Computed values

PBEsol+D3(BJ) gives orthorhombic Ga3AlN2P2 (#35) (+1.2% biaxial strain in the (001) plane) a strain energy of 2.270 meV per atom and an average in-plane stress (σ_xx + σ_yy)/2 (tensile > 0) of 1.993 GPa.